DFT (PBEsol) predicts that Mn₃Co₃Sn₂ in P4mm ([100] axis strained by +2.25%, remaining dimensions unchanged) (remark: not the ground state) has a mean distance to the nearest neighbour of 2.584 Å, a shortest distance from Mn to its first shell of neighbours of 2.544 Å and a longest distance from Mn to its first shell of neighbours of 2.756 Å.

DFT (PBEsol) gives FeNiSi₂ in Pmn2₁ ((001) biaxial strain, ε∥ = -4.5%, ε⊥ = 0) a mean distance to the nearest neighbour of 2.203 Å, a shortest distance from Si to its first shell of neighbours of 2.192 Å and a longest distance from Si to its first shell of neighbours of 2.461 Å.

DFT (PBEsol) predicts that Mo5As4 in I4/m (+2.25% shear strain between [100] and [001]) has a mean distance to the nearest neighbour of 2.510 Å, a shortest distance from Mo to its first shell of neighbours of 2.479 Å and a longest distance from Mo to its first shell of neighbours of 2.795 Å.

DFT (PBEsol) predicts that cobalt (Co) in Fm3̄m has a mean distance to the nearest neighbour of 2.458 Å, a lattice constant a of 3.476 Å and a mean distance from the Co site to its 12 nearest neighbours of 2.458 Å. When it is measured, a = 3.544 Å (fcc, high-temperature phase).

DFT (PBEsol) predicts that Mn₄HgPb in P6̄m2 ((101̄0) biaxial strain, ε∥ = +2.4%, ε⊥ = 0) has a mean distance to the nearest neighbour of 2.655 Å, a shortest distance from Hg to its first shell of neighbours of 2.650 Å and a longest distance from Hg to its first shell of neighbours of 2.985 Å.

DFT (r2SCAN) predicts that Sr2Pd4As2SbP in P4mm (+2.4% biaxial strain in the (100) plane, other dimensions held) has a mean distance to the nearest neighbour of 2.715 Å, a shortest distance from Sb to its first shell of neighbours of 2.682 Å and a longest distance from Sb to its first shell of neighbours of 2.850 Å.

DFT (PBEsol) predicts that orthorhombic perovskite lanthanum scandate ([100] axis strained by +4.5%, remaining dimensions unchanged) has a mean distance to the nearest neighbour of 2.168 Å, a shortest distance from O to its first shell of neighbours of 2.105 Å and a longest distance from O to its first shell of neighbours of 2.524 Å.

DFT (PBE) predicts that MgZnSSe in P3m1 ((0001) biaxial strain, ε∥ = +3%, ε⊥ = 0) has a mean distance to the nearest neighbour of 2.500 Å, a shortest distance from Se to its first shell of neighbours of 2.506 Å and a longest distance from Se to its first shell of neighbours of 2.575 Å.

DFT (PBE) predicts that Cs₂LiMnC₆N₆ in Fm3̄m ([110] axis strained by -3%, remaining dimensions unchanged) has a mean distance to the nearest neighbour of 1.601 Å, a shortest distance from N to its first shell of neighbours of 1.176 Å and a longest distance from N to its first shell of neighbours of 1.177 Å.

DFT (PBEsol) gives Fe₃Co₇ in Amm2 ((001) biaxial strain, ε∥ = +2%, ε⊥ = 0) a mean distance to the nearest neighbour of 2.460 Å, a shortest distance from Fe to its first shell of neighbours of 2.471 Å and a longest distance from Fe to its first shell of neighbours of 2.528 Å.

DFT (PBEsol) gives niobium trialuminide (NbAl₃) in I4/mmm (lattice fixed to that of MoAl₃) a mean distance to the nearest neighbour of 2.670 Å and a mean distance from the Nb site to its 12 nearest neighbours of 2.762 Å.

DFT (PBEsol) gives In₂SbBi in R3m ((0001) biaxial strain, ε∥ = +1.6%, ε⊥ = 0) a mean distance to the nearest neighbour of 2.876 Å, a shortest distance from Bi to its first shell of neighbours of 2.917 Å and a longest distance from Bi to its first shell of neighbours of 2.925 Å.

DFT (PBE) predicts that wurtzite mercuric sulfide in P6₃mc (lattice fixed to that of CdS) has a mean distance to the nearest neighbour of 2.568 Å and a mean distance from the Hg site to its 4 nearest neighbours of 2.571 Å.

DFT (PBEsol) predicts that Ti₃ZrO₈ in I4̄2m (lattice fixed to that of Hf₃ZrO₈) has a mean distance to the nearest neighbour of 1.937 Å and a mean distance from the Ti site to its 4 nearest neighbours of 1.934 Å.

DFT (PBEsol) gives Zn₇S₅Se₂ in I4̄m2 (+2.25% [001]/[100] shear strain) a mean distance to the nearest neighbour of 2.338 Å, a shortest distance from Se to its first shell of neighbours of 2.409 Å and a longest distance from Se to its first shell of neighbours of 2.427 Å.

DFT (PBE) predicts that a sheet of Zn2NBr (-2% biaxial strain in its plane) has a mean distance to the nearest neighbour of 2.094 Å, a height between the outermost atoms of 3.720 Å, a shortest distance from Zn to its first shell of neighbours of 1.904 Å and a longest distance from Zn to its first shell of neighbours of 2.013 Å.

DFT (PBEsol) predicts that Ruddlesden–Popper Na₂La₂Ti₃O₁₀ ((001) biaxial strain, ε∥ = +4.5%, ε⊥ = 0) has a mean distance to the nearest neighbour of 2.046 Å, a shortest distance from O to its first shell of neighbours of 1.752 Å and a longest distance from O to its first shell of neighbours of 2.035 Å.

DFT (PBE) predicts that hafnium monocarbide (HfC) in P6₃mc ((0001) biaxial strain, ε∥ = -1.5%, ε⊥ = 0) has a mean distance to the nearest neighbour of 2.140 Å, a shortest distance from C to its first shell of neighbours of 2.125 Å and a longest distance from C to its first shell of neighbours of 2.185 Å.

DFT (PBE) gives Ti₂Cd in I4/mmm (lattice fixed to that of Hf₂Cd) a mean distance to the nearest neighbour of 2.947 Å and a mean distance from the Ti site to its 12 nearest neighbours of 3.100 Å.

DFT (PBE) predicts that CoPdPt in P3m1 (lattice fixed to that of CoPdNi) has a mean distance to the nearest neighbour of 2.515 Å and a mean distance from the Pt site to its 12 nearest neighbours of 2.635 Å.

DFT (PBEsol) gives GeSi₃ in Cm ((001) biaxial strain, ε∥ = -3%, ε⊥ = 0) a mean distance to the nearest neighbour of 2.316 Å, a shortest distance from Si to its first shell of neighbours of 2.301 Å and a longest distance from Si to its first shell of neighbours of 2.378 Å.

DFT (PBEsol) predicts that TiNiSi2 in P4/mmm (+3% biaxial strain in the (001) plane, other dimensions held) has a mean distance to the nearest neighbour of 2.617 Å, a shortest distance from Ti to its first shell of neighbours of 2.617 Å and a longest distance from Ti to its first shell of neighbours of 2.749 Å.

DFT (PBEsol) predicts that fluorite strontium chloride (lattice fixed to that of BaCl₂) has a mean distance to the nearest neighbour of 3.146 Å and a mean distance from the Sr site to its 8 nearest neighbours of 3.146 Å.

DFT (PBEsol) predicts that a 2D slab of Cd₂SSe (lattice fixed to that of Sn₂SSe) has a mean distance to the nearest neighbour of 2.580 Å, a height between the outermost atoms of 2.934 Å and a mean distance from the Cd site to its first shell of neighbours of 2.831 Å.